Compound & Space group & Case & Functional & Remark & Result \\
\hline
Mg$_{3}$Rh$_{3}$Ge & R$\bar{3}$m, rhombohedral & neutral missing Ge atom ($\mathrm{v_{Ge}}$), 28-atom cell & vdW-DF-cx & - & density of states within about 0.4 eV of the Fermi energy 0.302 states/eV per atom \\
CaLa3Te4 & P63/mmc & neutral La vacancy (site 2 of 2), 64-atom cell & hybrid DFT (HSE06) & - & density of states within about 0.4 eV of the Fermi energy 0.432 states/eV per atom \\
Fe$_{6}$Co$_{3}$Pt$_{4}$Ni$_{3}$ & Cmmm, orthorhombic & - & DFT (r2SCAN) & - & density of states within about 0.4 eV of the Fermi energy 0.592 states/eV per atom; spin polarization P close to the Fermi level -59.29 %; maximum local spin moment 3.219 Bohr magnetons \\
V$_{2}$Fe$_{3}$Pt$_{3}$ & Pmmm, orthorhombic & neutral missing Fe atom ($\mathrm{Va_{Fe}}$) (site 3 of 3), 32-atom cell & DFT (PBEsol) & doubtful & density of states within about 0.4 eV of the Fermi energy 0.775 states/eV per atom; spin polarization P close to the Fermi level -53.56 %; total spin magnetic moment of the cell 12.13 Bohr magnetons; maximum local spin moment 2.538 Bohr magnetons \\
Sc$_{4}$BiSe$_{2}$ & P2$_{1}$/m, monoclinic & neutral missing Bi atom ($\mathrm{v_{Bi}}$), 28-atom cell & hybrid DFT (HSE06) & - & density of states within about 0.4 eV of the Fermi energy 0.533 states/eV per atom \\
Mg$_{2}$Co$_{2}$Ge & C2/m, monoclinic & - & MS-PBEl & - & density of states within about 0.4 eV of the Fermi energy 0.561 states/eV per atom; spin polarization P close to the Fermi level -4.01 %; maximum local spin moment 0.494 Bohr magnetons \\
BaPdZn$_{2}$ & Cmcm, orthorhombic & Ag at the Pd position ($\mathrm{Ag_{Pd}}$), 1 in 8 & DFT (r2SCAN) & - & density of states within about 0.4 eV of the Fermi energy 0.464 states/eV per atom \\
Sn$_{3}$Ge$_{4}$Si$_{5}$ & Cm, monoclinic & Sb at the Sn position ($\mathrm{Sb_{Sn}}$) (next to 2 Ge, 1 Si and 1 Sn), 1 in 6 & DFT (PBEsol) & doubtful: it relaxed to a cell whose proportions differ from the given one's by over 8% & density of states within about 0.4 eV of the Fermi energy 0.218 states/eV per atom \\
Ru3RhAl8 & C2/m & - & vdW-DF-C09 & - & density of states within about 0.4 eV of the Fermi energy 0.339 states/eV per atom \\
LuWO$_{4}$ & P2/c, monoclinic & - & DFT (r2SCAN) & - & density of states within about 0.4 eV of the Fermi energy 0.384 states/eV per atom \\
TiCuAl$_{5}$ & R3m, rhombohedral & neutral interstitial O atom ($\mathrm{O_{i}}$), 28-atom cell & DFT (r2SCAN) & - & density of states within about 0.4 eV of the Fermi energy 0.516 states/eV per atom \\
AlB2-type MnB2 & P6/mmm & As substituting for Mn, 1 in 8 & HISS & not the ground state & density of states within about 0.4 eV of the Fermi energy 0.165 states/eV per atom; spin polarization P close to the Fermi level -17.39 %; total spin magnetic moment of the cell 27.97 Bohr magnetons; maximum local spin moment 4.128 Bohr magnetons \\
Sc$_{4}$Au$_{3}$Ge & R$\bar{3}$m, rhombohedral & - & BEEF-vdW & - & density of states within about 0.4 eV of the Fermi energy 0.882 states/eV per atom \\
La$_{8}$Ir$_{3}$RhAu$_{3}$ & R$\bar{3}$m, rhombohedral & neutral missing La atom ($\mathrm{v_{La}}$) (6-fold site), 30-atom cell & BLYP & - & density of states within about 0.4 eV of the Fermi energy 0.601 states/eV per atom \\
Ta$_{5}$B$_{2}$P & Fmmm, orthorhombic & Co at the Ta position ($\mathrm{Co_{Ta}}$) (4-fold site), 1 in 20 & PBEsol+SOC & - & density of states within about 0.4 eV of the Fermi energy 0.306 states/eV per atom; total spin magnetic moment of the cell 0.570 Bohr magnetons; maximum local spin moment 0.504 Bohr magnetons; largest magnitude of the atomic orbital moment μ$_{L}$ 0.074 Bohr magnetons \\
Hf$_{3}$FeCo$_{2}$ & P$\bar{3}$m1, trigonal & neutral Hf antisite on the Fe site ($\mathrm{Hf_{Fe}}$), 36-atom cell & DFT (r2SCAN) & - & density of states within about 0.4 eV of the Fermi energy 0.520 states/eV per atom; spin polarization P close to the Fermi level 40.64 %; total spin magnetic moment of the cell 14.2 Bohr magnetons; maximum local spin moment 1.340 Bohr magnetons \\